PBEsol gives ⅔ I + ⅓ H on Si(111) at +1% strain (remark: counted from the hydrogen-terminated face) a surface stress change of -0.425 N/m.

VASP (PBE) predicts that C-face 3C-SiC(111) terminated with 2/3 ML CN and 1/3 ML P under −3% strain (remark: counted from the hydrogen-terminated face) has a surface stress change of -5.38 N/m.

PBEsol gives the +0.8% strained C-terminated 3C-SiC(111) surface functionalized with ⅔ CN and ⅓ CH3 (remark: counted from the hydrogen-terminated face) a surface stress change of -2.68 N/m.

VASP (PBE) gives C-face 3C-SiC(111) with a 1:1:1 mixed CN/F/P termination (remark: counted from the hydrogen-terminated face) a surface stress change of -4.82 N/m.

PBEsol predicts that mixed F/OH-functionalized 3C-SiC(111) (Si face, F:OH = 2:1) (remark: counted from the hydrogen-terminated face) has a surface stress change of -0.0386 N/m.

Our DFT code (LDA) predicts that Br on the Si face of 3C-SiC(111) (remark: counted from the hydrogen-terminated face) has a surface stress change of -8.97 N/m.

Our DFT code (LDA) predicts that Si(111) terminated with 2/3 ML SH and 1/3 ML SiH3 (remark: counted from the hydrogen-terminated face) has a surface stress change of -0.0871 N/m.

PBEsol predicts that CN/I-modified Si(111) (θ_CN = 2/3, θ_I = 1/3) (remark: counted from the hydrogen-terminated face) has a surface stress change of -0.330 N/m.

Our DFT code (LDA) predicts that ⅔ I + ⅓ OLi on Ge(111) at −2% strain (remark: counted from the hydrogen-terminated face) has a surface stress change of -0.872 N/m.

Our DFT code (LDA) gives −1.5% strained Si(111) with a mixed 2:1 I/OCH3 termination (remark: counted from the hydrogen-terminated face) a surface stress change of -0.920 N/m.

PBEsol predicts that −1.5% strained Si(111) with a mixed 2:1 H/SH termination (remark: counted from the hydrogen-terminated face) has a surface stress change of 0.0980 N/m.

PBEsol gives Br-terminated Si-face 3C-SiC(111) under −2.4% strain (remark: counted from the hydrogen-terminated face) a surface stress change of -11.3 N/m.

VASP (PBE) predicts that (111)-oriented germanium with 66.7% H and 33.3% Sb surface coverage at +0.5% strain (remark: counted from the hydrogen-terminated face) has a surface stress change of -0.169 N/m.

PBEsol predicts that ⅓ H + ⅓ OH + ⅓ SH on Si(111) at +2% strain (remark: counted from the hydrogen-terminated face) has a surface stress change of 0.208 N/m.

PBEsol predicts that the +0.8%-strained C-polar 3C-SiC(111) surface with an equimolar mixed termination of CN, H and SiH3 (remark: counted from the hydrogen-terminated face) has a surface stress change of -0.849 N/m.

PBEsol gives H/OH-functionalized (111) diamond (H:OH = 2:1, ε = −0.5%) (remark: counted from the hydrogen-terminated face) a surface stress change of -0.320 N/m.

PBEsol predicts that ⅓ CF3 + ⅓ H + ⅓ P on Si(111) at +0.5% strain (remark: counted from the hydrogen-terminated face) has a surface stress change of 1.85 N/m.

PBEsol gives CH3/Br-modified Si(111) (θ_CH3 = 2/3, θ_Br = 1/3) (remark: counted from the hydrogen-terminated face) a surface stress change of -0.174 N/m.

Our DFT code (LDA) predicts that CN adsorbed on the Si-terminated 3C-SiC(111) surface at a strain of −0.5% (remark: counted from the hydrogen-terminated face) has a surface stress change of -2.49 N/m.